wurtzite Al0.67Sc0.33N:Mg (18.8% of cation sites) with compensating N vacancies (6.25% of N sites) (σ = 0, single SQS configuration, Al23Sc16Mg9N45) was studied in r2SCAN+rVV10, where its Al effective coordination number equals 3.8, its mean Al bond length equals 1.895 Å, its Sc effective coordination number equals 4.1, its mean Sc bond length equals 2.097 Å, its Mg effective coordination number equals 3.4 and its mean Mg bond length equals 2.059 Å.
Within r2SCAN+rVV10, the polar Pca2₁ phase of Hf0.5Zr0.5O2 with 6.25 cat.% Al and compensating vacancies on 1.56% of O sites ((111) film, +2% epitaxial strain, one Hf15Zr15Al2O63 SQS supercell) is found to have an Al effective coordination number of 5.1, a mean Al bond length of 1.910 Å, a Hf effective coordination number of 6.5, a mean Hf bond length of 2.127 Å, a Zr effective coordination number of 6.4 and a mean Zr bond length of 2.137 Å.
rs-AlN doped with 12.5 cat.% Zn and compensated by V_N on 4.17% of the N sites (σ = 0, single SQS configuration, Al42Zn6N46) was studied in r2SCAN+rVV10, where its Al effective coordination number equals 5.7, its mean Al bond length equals 2.016 Å, its Zn effective coordination number equals 5.3, its mean Zn bond length equals 2.099 Å, its N effective coordination number equals 5.8 and its mean N bond length equals 2.024 Å.
(Mg, O)-codoped zb-AlN (Mg on 2.08% of cation sites, O on 2.08% of anion sites) (σ = 0, single SQS configuration, Al47MgN47O) was studied in r2SCAN+rVV10, where its Al effective coordination number equals 4.0, its mean Al bond length equals 1.889 Å, its Mg effective coordination number equals 4.0, its mean Mg bond length equals 2.017 Å, its N effective coordination number equals 4.0 and its mean N bond length equals 1.890 Å.
rock salt AlN with Be on 4.17% of the cation sites and O on 4.17% of the anion sites (stress-free, one quasi-random Al46Be2N46O2 cell) was studied in r2SCAN+rVV10, where its Al effective coordination number equals 6.0, its mean Al bond length equals 2.012 Å, its Be effective coordination number equals 3.3, its mean Be bond length equals 1.818 Å, its N effective coordination number equals 5.9 and its mean N bond length equals 2.006 Å.
Within r2SCAN+rVV10, aluminum- and tantalum-codoped Hf0.5Zr0.5O2, space group Pbcn (No. 60), cation-site fractions 12.5% Al and 12.5% Ta (σ = 0, single SQS configuration, Hf12Zr12Al4Ta4O64) is found to have an Al effective coordination number of 5.6, a mean Al bond length of 1.948 Å, a Hf effective coordination number of 5.7, a mean Hf bond length of 2.072 Å, a Zr effective coordination number of 5.7 and a mean Zr bond length of 2.087 Å.
layered hexagonal (held flat) AlN with B on 8.33% of the cation sites, with the dopants filling whole columns along c (stress-free, Al44B4N48 cell) was studied in r2SCAN+rVV10, where its Al effective coordination number equals 4.5, its mean Al bond length equals 1.929 Å, its B effective coordination number equals 3.2, its mean B bond length equals 1.630 Å, its N effective coordination number equals 4.1 and its mean N bond length equals 1.890 Å.
Within r2SCAN+rVV10, wurtzite AlN with Ca on 8.33% of the cation sites and Si on 8.33% of the cation sites ((0001) film at 0% biaxial strain, one quasi-random Al40Ca4Si4N48 cell) is found to have an Al effective coordination number of 3.9, a mean Al bond length of 1.892 Å, a Ca effective coordination number of 4.0, a mean Ca bond length of 2.220 Å, a Si effective coordination number of 3.9 and a mean Si bond length of 1.786 Å.